formula & system & theory & remark & activation barrier from the separately adsorbed reactants [eV] \\
\hline
the reaction Mo(CO)6* + O* → Mo(CO)5* + CO2* on Mo(110) precovered with 9.1 O per nm² & 1.75 nm² cell & optB88-vdW//rev-vdW-DF2 & the same calculation in rev-vdW-DF2 missed its lab check on clean surfaces' barriers; the barrier may be too high, as the path starts above the reactants' lowest state; the saddle has no imaginary mode on a rigid slab & 2.33 \\
the reaction Rh(cod)* + O* → Rh(cyclo[CCH2CH2CHCHCH2CH2CH])* + OH* on Rh(211) & cod: 1,5-cyclooctadiene & r2SCAN+rVV10//rev-vdW-DF2 & the same calculation in rev-vdW-DF2 missed its lab check; the slab's lower magnetic state isn't used & 1.27 \\